DFT results

Calculations on a vacant C site near the interface of SiO$_2$ on 4H-SiC(1$\bar{1}$00) (5.6 Å past interface 1 into 4H-SiC, position bonded to 4 silicon atoms) with TASK (remark: one site in one model; shallow levels aren't counted) yield a q at E$_F$ = E$_{CBM}$ (4H-SiC) of -2 e.